Calculated properties

compound & symmetry & system & method & electron work function [eV] \\
\hline
cubic antiperovskite AlLa₃N & - & (210) surface & GGA-PBEsol & 2.65 \\
monoclinic AuRh₃La₆ & P2₁/m & (102̄) surface & r²SCAN & 2.66 \\
orthorhombic Cu₅Si₂ & Cmcm & (131) surface & r²SCAN & 4.55 \\
trigonal Al₂LaGe₂ & P3̄m1 & (101̄2) surface & r²SCAN+rVV10 & 4.06 \\
NiAs-type ScTe & P63/mmc & (10-12) surface & GGA-PBEsol & 3.32 \\
monoclinic Zn₂FeU & P2₁/m & (100) surface & r²SCAN & 4.10 \\
monoclinic CuNa₄O₃ & Cc & (010) surface & r²SCAN & 2.94 \\
tetragonal Ta₅As₄ & I4/m & (120) surface & r²SCAN & 3.90 \\
orthorhombic V₃C & Cmcm & (010) surface & r²SCAN & 4.28 \\
AgSnSe2 & R-3m & (10-11) surface & RPBE & 4.43 \\
tetragonal Os₂Ta₃ & I4/mmm & (112) surface & r²SCAN & 4.13 \\
orthorhombic Sc₂LaSi₄ & Immm & (112) surface & r²SCAN & 3.90 \\
HfTa4As4 & I4/m & (110) surface & r²SCAN & 4.17 \\
tetragonal SnIn₂Sc & P4/mmm & (212) surface & r²SCAN & 3.94 \\
MgAu2 & I4/mmm & (103) surface & r²SCAN & 4.39 \\
Heusler GaNbNi₂ & - & (311) surface, no spin & r²SCAN+rVV10 & 4.53 \\
Cu8As & I4/mmm & (301) surface & r²SCAN & 4.83 \\
orthorhombic Pt₅LaGe₂ & Immm & (121) surface & r²SCAN & 4.41 \\
monoclinic Zr₃In₂Te₆ & C2/m & (101̄) surface & r²SCAN+rVV10 & 4.08 \\
tetragonal In₅MgLa & P4/mmm & (112) surface & r²SCAN & 3.81 \\
monoclinic Mo₂Ti₂C₃ & C2/m & (001) surface & r²SCAN & 3.75 \\
A15 Nb3Si & Pm-3n & (111) surface & r²SCAN & 3.75 \\
tetragonal Ni₂NdGe₂ & I4/mmm & (116) surface, no spin & r²SCAN & 3.87 \\
rhombohedral Pt₄Lu₃ & R3̄ & (32̄1̄2) surface & r²SCAN+rVV10 & 3.90 \\